SiC (P63mc), interstitial Li at the single Shockley stacking fault (3,1) on (0001), 4H polytype, Zhdanov numbers counted towards the Si face, charge +1, relative to its lowest site in the bulk on the polar fault's lower-energy side; r²SCAN (VASP) (remark: not checked against measurements; uncertain by about 0.005 eV from the potential step across the fault); relative energy of the site coordinated by 4 C, 0.3 Å from the fault centre towards the cation-terminated face: 0.060 eV; relative defect energy ΔE at a site with 4 silicon and 6 carbon neighbours, 0.3 Å from the fault mid-plane on the anion-face side: 1.454 eV; relative energy of the site coordinated by 4 C, 2.2 Å from the fault centre towards the anion-terminated face: 0.015 eV; relative energy of the site coordinated by 3 C, 2.7 Å from the fault centre towards the cation-terminated face: 0.244 eV; relative defect energy ΔE at a site with 4 silicon and 6 carbon neighbours, 2.8 Å from the fault mid-plane on the anion-face side: 1.405 eV; relative energy of the site coordinated by 3 C, 4.9 Å from the fault centre towards the anion-terminated face: 0.187 eV
AsGa (F-43m, cubic), substitutional Sb on the Ga site at the (111) extrinsic stacking fault, net charge 0, measured from its energy on the bulk site; r²SCAN (VASP) (remark: not checked against measurements); relative defect energy ΔE at a cubic (k) site 1.2 Å from the fault mid-plane towards the anion-polar face: -0.176 eV; site energy at 2.0 Å from the fault center toward the cation face (hexagonal stacking): -0.090 eV; E_site (hexagonal stacking, 4.5 Å from the fault midplane toward the anion face): -0.087 eV; site energy at 5.3 Å from the fault center toward the cation face (cubic stacking): -0.182 eV; site energy at 8.6 Å from the fault center toward the cation face (cubic stacking): -0.012 eV
GaP (F-43m, cubic), antimony replacing gallium at the intrinsic stacking fault on the (111) plane, net charge 0, measured from its energy on the bulk site; HSE06 on r²SCAN geometries (VASP) (remark: not checked against measurements); site energy at 0.4 Å from the fault center toward the cation face (hexagonal stacking): -0.264 eV; E_site (hexagonal stacking, 2.8 Å from the fault midplane toward the anion face): -0.041 eV
Si (Fd-3m, cubic), gallium replacing silicon at the intrinsic stacking fault on the (111) plane, charge state 0, carrier included as in heavily doped material, relative to the bulk site; PBEsol on rescaled r²SCAN geometries (VASP) (remark: not checked against measurements; may be wrong, to judge by measurements); site energy at 0.4 Å from the fault center (hexagonal stacking): -0.107 eV; site energy at 2.8 Å from the fault center (hexagonal stacking): -0.086 eV
Ge (Fd-3m, cubic), titanium replacing germanium at the intrinsic stacking fault on the (111) plane, net charge 0, measured from its energy on the bulk site; HSE06 on r²SCAN geometries (VASP) (remark: not checked against measurements); site energy at 0.4 Å from the fault center (hexagonal stacking): -0.149 eV; site energy at 2.9 Å from the fault center (hexagonal stacking): -0.110 eV
Al (Fm-3m, cubic), lead replacing aluminum at the intrinsic stacking fault on the (111) plane, referenced to the corresponding site in the bulk crystal; PBEsol on rescaled r²SCAN geometries (VASP) (remark: not checked against measurements); site energy at 1.2 Å from the fault center (hexagonal stacking): -0.129 eV; E_seg (cubic stacking, 3.5 Å from the fault midplane): -0.020 eV